Computed values

[r2SCAN] amorphous InGaZnO4 cooled from the melt at 3 K/ps, Ga atom (bonded to 4 O; 3.41 Å from the defect) at interstitial H (charge -1; as H on metal; nearest metals Ga at 1.6 Å, Zn at 2.0 Å, Zn at 2.4 Å, Ga at 3.1 Å and Zn at 3.1 Å) (remark: such values missed their lab check; a learned potential made the glass; usually not the lowest form at this charge): ⁷¹Ga quadrupole coupling constant (C_Q) = -14.0 MHz, electric field gradient asymmetry parameter = 0.71